Crystal  Space group  Theory  net magnetization [Bohr magnetons per atom]
Cd3Sb2S  P-6m2  rev-vdW-DF2  0.00
orthorhombic YWN₃  No. 67  r²SCAN  0.00